We ran PBEsol on the band of the O-H stretch of hydrogen-bonded OH bonded to Si (the higher in wavenumber of 2 such; one mode per cell) at the reacting site after the step O-H* + Si(nPr)(OMe)3 → O-Si(OMe)3* + C3H8 on a-SiO2 (4.1 OH/nm²) (slab model with a cell area of 1.5 nm²) (remark: not checked against measurements; one small patch, and a learned potential made the glass; the product may have lower forms) and found that its infrared intensity (per cell, field normal to the surface) is 1.2 km/mol.
When the band of the Ge-Si stretch of SiH2 bonded to C and Ge (one mode per cell) at the reacting site after the step SiH3CH3(g) → SiH2CH3* + H* (at two bonded surface atoms (bare Ge and bare Ge)) on Si(110) covered with hydrogen except at the reacting site (slab model with a cell area of 1.3 nm²) is calculated with PBEsol (remark: not checked against measurements; the product may have lower forms; less sure, as it couples to atoms that were held), the infrared intensity (per cell, field normal to the surface) is 0.0 km/mol.
When the band of the bend of OH bonded to two Al (mixed with the Si-O stretch of O bonded to two Al and Si; the higher in wavenumber of 2 such; 7 modes per cell) at the reacting site before the step O-SiMe3* + ZnEt2 → O-ZnEt* + SiMe3Et (earlier: SiMe3(NMe2) binds at O-H and loses NMe2 as HNMe2) on hydroxylated α-Al2O3(0001), with 15.3 bridging OH per nm² (1.4 nm² cell) is calculated with PBEsol (remark: not checked against measurements), the infrared intensity (per cell, field normal to the surface) is 260 km/mol.
When the band of the bend of OH bonded to two Ir (mixed with the bend of CH bonded to two C and Ru; the lower in wavenumber of 2 such; one mode per cell) at the reacting site after the step RuCp2 → C10H9Ru* + H* (RuCp2 dissociates at a C-H bond of a ring) on (2×2)-O/Ir(111), 0.25 ML in fcc hollow sites (slab model with a cell area of 1.0 nm²) is calculated with PBEsol (remark: not checked against measurements; the product may have lower forms), the infrared intensity (per cell, field normal to the surface) is 3.1 km/mol.
We ran rev-vdW-DF2 on the band of the antisymmetric deformation of CH3 bonded to N (12 modes per cell) at the reacting site after the step N-H* + Hf(NMe2)4 → N-Hf(NMe2)3* + HNMe2 on amorphous Si3N4 at surface coverages of 4.3 nm⁻² for NH2 and 4.3 nm⁻² for NH (slab model with a cell area of 1.2 nm²) (remark: not checked against measurements; one small patch, and a learned potential made the glass; the product may have lower forms) and found that its infrared intensity (per cell, field normal to the surface) is 15 km/mol.
We ran r2SCAN+rVV10 on the band of the antisymmetric deformation of CH3 bonded to N (4 modes per cell) at the reacting site after the step SiMe3(NMe2) → SiMe3* + NMe2* on bare Au(111) (1.2 nm² cell) (remark: not checked against measurements; the real surface's full reconstruction is left out; the product may have lower forms) and found that its infrared intensity (per cell, field normal to the surface) is 3.3 km/mol.
We ran rev-vdW-DF2 on the band of the wag of SH2 bonded to Zn (the lower in wavenumber of 2 such; one mode per cell) at the reacting site before the step S-H* + MoO2Cl2 → S-MoO2Cl* + HCl on H2S/zb-ZnS(110) (one molecule per top-layer Zn, 1/3 dissociated into SH and H) (slab model with a cell area of 1.2 nm²) (remark: not checked against measurements) and found that its infrared intensity (per cell, field normal to the surface) is 0.7 km/mol.
When the band of the symmetric Ru-Mo stretch of Mo bonded to three Cl and four Ru (mixed with the motion of the slab's own bonds; Mo-Cl stretch of Cl bonded to Mo and Ru; one mode per cell) at the reacting site after the step MoCl4* → MoCl3* + Cl* (earlier: MoCl5 dissociates at its bond to Cl) on bare Ru(0001) (1.0 nm² cell) is calculated with rev-vdW-DF2 (remark: not checked against measurements; the product may have lower forms), the infrared intensity (per cell, field normal to the surface) is 0.0 km/mol.
We ran PBEsol on the band of the O-H stretch of hydrogen-bonded OH bonded to Al and In (one mode per cell) at the reacting site after the step O-AlCl2* + H2O → O-AlCl(OH)* + HCl (earlier: AlCl3 monomer binds at O-H and loses Cl as HCl) on a-InGaZnO4 (6.9 OH/nm²) (slab model with a cell area of 1.2 nm²) (remark: not checked against measurements; one small patch, and a learned potential made the glass; the product may have lower forms) and found that its infrared intensity (per cell, field normal to the surface) is 190 km/mol.
When the band of the symmetric C-H stretch of CH3 bonded to Si (3 modes per cell) at the reacting site after the step SiMe3(NMe2) → SiMe3* + NMe2* on Al(111) (clean) (slab model with a cell area of 1.1 nm²) is calculated with PBEsol (remark: not checked against measurements; the product may have lower forms), the infrared intensity (per cell, field normal to the surface) is 7.9 km/mol.
When the band of the rock of CH3 bonded to S (2 modes per cell) at the reacting site after the step OH* + MeSO3H → O3SMe* + H2O on hydroxylated monoclinic HfO2(-111) with terminal and bridging OH densities of 2.3 and 2.3 nm⁻² respectively (slab model with a cell area of 1.3 nm²) is calculated with rev-vdW-DF2 (remark: not checked against measurements; the product may have lower forms), the infrared intensity (per cell, field normal to the surface) is 16 km/mol.
When the band of the symmetric Co-Cl stretch of Cl bonded to three Co (mixed with the motion of the slab's own bonds; one mode per cell) at the reacting site after the step MoO2Cl2 → MoO2Cl* + Cl* on bare Co(0001) (0.8 nm² cell) is calculated with rev-vdW-DF2 (remark: not checked against measurements; the product may have lower forms), the infrared intensity (per cell, field normal to the surface) is 0.7 km/mol.